RPA on RPBE's orbitals, for r²SCAN+rVV10's lowest face run on Cu3Pt2Lu (R3m) finished: surface energy in the random phase approximation = 1.75 J/m^2
DFT (r2SCAN) run on PdFeSb6 (Pn-3) finished: theoretical density = 7.52 g/cm³, formation energy ΔEcp relative to the most competing phases = -17 meV per atom, cohesive energy per atom = 3.15 eV/atom, density of states at the Fermi level = 0.00 per eV per atom
DFT (r2SCAN) run on GaMgLa (P-62m) finished: theoretical density = 5.03 g/cm³, formation energy ΔEcp relative to the most competing phases = -45 meV per atom, cohesive energy per atom = 3.38 eV/atom, density of states at the Fermi level = 0.15 per eV per atom
DFT (r2SCAN) run on La3MgCu3 (Cmcm) finished: mean atomic volume = 24.2 Å^3/atom
r²SCAN+rVV10 run on AlCo2Y2 (Immm) finished: mean atomic volume = 18.7 Å^3/atom
r²SCAN+rVV10 run on BiCsSiS4 (P2_1/c), (20-1) slab finished: surface energy = 0.29 J/m^2
DFT (r2SCAN) run on CaSbO3 (R3), (10-11) surface finished: surface energy = 0.65 J/m^2
DFT (r2SCAN) run on Zn2HgMgS4 (I-42m), (102) slab finished: surface energy = 0.48 J/m^2
DFT (r2SCAN) run on Sc3Se4 (I4/mmm) finished: rigidity modulus = 50 GPa, modulus of elasticity = 122 GPa
DFT (r2SCAN) run on CuPt2Sr3 (Pnma) finished: rigidity modulus = 22 GPa, modulus of elasticity = 57 GPa
r²SCANh run on Ti7HfPb24O40 (P1) finished: total magnetic moment per atom = 0.00 μB per atom
DFT-PBEsol run on NiLa2 (Pnma), (210) slab, no spin finished: electron work function = 2.92 eV
DFT (r2SCAN) run on V5C2 (C2/m) finished: E_form = -0.43 eV/atom
r²SCANh run on Sc4ZrN4 (R-3m) finished: E_form = -1.91 eV/atom
DFT (r2SCAN) run on Dy3S2 (R-3m) finished: rigidity modulus = 47 GPa, modulus of elasticity = 117 GPa
r²SCAN+rVV10 run on Rh3Te4 (C2/m) finished: elongation of the Wulff polyhedron = 1.16, flatness of the crystal's equilibrium form = 1.31, area fraction of the dominant facet family in the Wulff shape = 36 %, average surface energy of the equilibrium crystal shape = 0.71 J/m^2, E_form (5 nm NP) = -0.303 eV/atom, sphericity (Wulff construction) = 0.89